When a Zn atom (bonded to 5 O; 2.45 Å from the defect) at interstitial H (charge -1; as a hydroxyl; nearest metals Zn at 2.4 Å, In at 2.7 Å, In at 2.8 Å, Ga at 2.8 Å and Ga at 3.0 Å) in a-InGaZnO (In:Ga:Zn = 1:3:2) is calculated with LAK on r2SCAN geometries (remark: such values missed their lab check; a learned potential made the glass; it may ionize in a larger cell; metals trap two of the electrons, and in HSE06 such forms are almost never as stable as charge +1), the ⁶⁷Zn C_Q is -17.6 MHz. When wz-GaN:Be,Ti with 4.17% Be and 4.17% Ti as percentages of all cation sites (stress-free, one quasi-random Ga44Be2Ti2N48 cell) is calculated with r2SCAN+rVV10, the crystal density is 5.955 g/cm3, the effective frequency of polar phonons polarised perpendicular to c is 555 cm-1 and the ω_eff,∥ of the polar phonons (∥ c) is 529 cm-1. We ran B2GP-PLYP-D3(BJ)//ωB97X-D3(BJ) on gaseous Rh(PF3)⁻ (singlet, anion of: (trifluorophosphine)rhodium) and found that its relative electronic energy of the triplet (singlet = 0) is 0.89 eV. When HCOOH on a free-standing MoS2 monolayer (coverage 0.72 per nm², intact) is calculated with r2SCAN+rVV10, the Q_Bader(adsorbate), net is -0.02 e and the vacuum level shift upon adsorption is -0.04 eV.